Cs3Bi (Fm-3m): calculated and measured properties

### Density
| source | value | notes |
|---|---|---|
| experiment | 4.92 g/cm³ | β |
| DFT-HSE06 | 4.84 g/cm³ | calculated |
| DFT-PBE | 4.682 g/cm³ | calculated |
| DFT-r2SCAN | 4.909 g/cm³ | calculated |
| DFT-PBEsol | 5.196 g/cm³ | calculated |
| r2SCAN+rVV10 | 5.15 g/cm³ | calculated |

### Band gap
| source | value | notes |
|---|---|---|
| experiment | 0.55 eV | β |
| DFT-PBE | 0.20 eV | calculated |
| DFT-PBEsol | 0.38 eV | calculated |
| revPBE+D3(BJ) | 0.41 eV | calculated |
| WC | 0.25 eV | calculated |
| DFT-HSE06 | 0.96 eV | calculated |
| r2SCAN+D3(BJ) | 0.91 eV | calculated |
| GW (G₀W₀@PBEsol) | 0.76 eV | calculated |
| DFT-r2SCAN | 0.80 eV | calculated |
| MS2 | 0.83 eV | calculated |
| GW (G₀W₀@LDA) | 0.90 eV | calculated |
| GW (G₀W₀@PBE) | 1.05 eV | calculated |
| DFT (LDA) | 0.53 eV | calculated |
| PBE+D3(BJ) | 0.41 eV | calculated |
| mBJ | 1.10 eV | calculated |

### Lattice constant a
| source | value | notes |
|---|---|---|
| experiment | 9.31 Å | BiF3 type |
| DFT-PBEsol | 9.19 Å | calculated |
| DFT-r2SCAN | 9.375 Å | calculated |
| DFT-PBE | 9.518 Å | calculated |